Simulation summary

According to rVV10, BiAs3S2Te4 (space group R3m) has a lowest zone-center optical phonon frequency (negative if imaginary) of -72.03 1/cm.
According to DFT-PBEsol, BaMgSnSe4 (space group P4/nbm) has a lowest zone-center optical phonon frequency (negative if imaginary) of 33.63 1/cm, an average high-frequency dielectric constant of 5.781, a long-wavelength index of refraction (isotropic average) of 2.404 and a birefringence n_∥ − n_⊥ relative to the optic axis of 0.065.